Formula, Space group, Method, Formation energy from the elements [eV/atom]
KLiS2, P3m1, DFT-PBE, -0.83